First-principles data

crystal & space group & method & result \\
\hline
LiLuMgN2 & P3m1 & r²SCAN & cell volume per atom 11 Å³/atom \\
Mg$_{2}$ThC$_{2}$ & P$\bar{3}$m1 & HSE06+D3 & static dielectric constant κ 37 \\